Calculated properties

Sr<sub>6</sub>LiMgPd<sub>6</sub> (C2/m)
functional: HSE06
E<sub>form</sub>: -0.66 eV atom⁻¹

α-lead dioxide (Pbcn)
functional: HSE06
computed band gap E<sub>g</sub>: 0.21 eV
measured: PbO2 (β, P42/mnm): optical gap 1.7 eV

CrPd<sub>2</sub>Au (P4/mmm), neutral missing Cr atom (VCr), calculated in a cell of 32 atoms
functional: PBEsol+DMFT
largest long-lived d-shell local moment in the paramagnetic state: 4.366 μ_B
largest instantaneous d-shell magnetic moment: 4.449 μ_B

Pd<sub>5</sub>Au<sub>2</sub>Cu (I4/mmm)
functional: PBEsol
average DOS within approximately ±0.4 eV of the Fermi level: 1.101 states/eV per atom